Computed values

1. intermetallic Co$_{2}$Ag (I4/mmm): DFT (LDA) (remark: doubtful: it includes the strain energy of another functional's geometry) ΔH$_{f}$ 0.3 eV per atom
2. intermetallic TiCo$_{4}$Al$_{3}$ (I4/mmm): PET-OMat-S (machine-learned potential) B$_{0}$ 177 GPa
3. Mo2IrCo5 (Amm2), +1.5% shear strain between [010] and [100]: DFT-PBEsol net spin moment 0.2 μB per atom
4. HgTa2O6 (P42/mnm): BEEF-vdW hole conductivity effective mass (directional harmonic mean) 2.259 m0, Hill-averaged shear modulus G$_{H}$ 60.23 GPa, VRH Young's modulus 161.7 GPa, elastic stiffness coefficient c$_{11}$ 220.3 GPa, elastic stiffness coefficient c$_{12}$ 138.4 GPa
5. intermetallic La$_{3}$Ni$_{4}$Ga$_{2}$ (C2/m), (100) plane strained biaxially by -1.6%: DFT-r2SCAN lattice parameter along the a axis 10.50 Å, cell parameter along the b axis 4.150 Å, c lattice constant 8.079 Å, ρ$_{calc}$ 7.524 g/cm3, average distance from each atom to its closest neighbor 2.576 Å, min. Ni–1NN distance 2.412 Å
6. CoGe2 (I4/mcm): DFT-PBEsol mean density of states in a window of roughly ±0.2 eV centred on E$_{F}$ 0.425 states/eV per atom
7. Ni5Au3In4 (P3m1): DFT-r2SCAN ΔH$_{f}$ 0.0 eV per atom
8. MgCu2TiS4 (I-4): DFT-HSE06 computed direct gap E$_{g}$,dir 2.534 eV
9. WMo2S2Te4 (P3m1), +2% uniaxial strain along [11-20]: PBEsol+DMFT computed VBM–CBM gap 0.0 eV
10. intermetallic Ti$_{3}$Pb$_{5}$ (Pmmm): PET-OMat-S (machine-learned potential) (remark: without LO-TO splitting) top zone-centre optical mode 222 cm⁻¹
11. Ga$_{4}$Al$_{2}$P$_{3}$As$_{3}$ (Pm), ε = +3.6% along [100], all other strain components zero: DFT (LDA) computed VBM–CBM gap 0.8 eV
12. Ag$_{3}$AsO$_{3}$ (R3c): DFT (LDA) (remark: doubtful: it includes the strain energy of another functional's geometry) ΔH$_{f}$ -0.7 eV per atom
13. YScSb (yttrium scandium antimonide) (P4/nmm): r²SCAN+rVV10 mean density of states in a window of roughly ±0.2 eV centred on E$_{F}$ 0.817 states/eV per atom
14. MnVSe$_{3}$ (manganese vanadium selenide) (P2$_{1}$/m), (001) plane strained biaxially by +2.25%: rVV10 atomic volume 21 A^3/atom
15. ordered GeSe$_{0.25}$Te$_{0.75}$ (Cm), (001) plane strained biaxially by -2.4%: DFT-HSE06 computed VBM–CBM gap 0.6 eV
16. ZrSn2S6 (P-31m): rev-vdW-DF2 CBM effective mass 0.47 m0